Simulation summary

ScSb3Se2Te4, sheet by HSE06 -> computed largest spacing between adjacent energy levels near the Fermi level 1.234 eV, computed energy gap between occupied and unoccupied states 1.234 eV